First-principles data

a-HfO2 (6.7 OH/nm²), reaction [C4H9S]* + HfCpCl3 → Cl* + [C4H9S]Hf(C5H5)Cl2 (HfCpCl3 = trichloro(cyclopentadienyl)hafnium) at a full inhibitor layer of butanethiol (bound by BuSH + OH* → C4H9S* + H2O; 3.3 per nm²), less one molecule per cell,, A = 1.19 nm², P = 10 Pa / transition-state theory on rev-vdW-DF2//r²SCAN+rVV10 (remark: not checked against measurements; an unconfirmed saddle; one patch of a glass that a learned potential made; with estimated vibrations) / base-10 logarithm of the unimolecular rate constant from the adsorbed state in s⁻¹ at 250 °C -1.0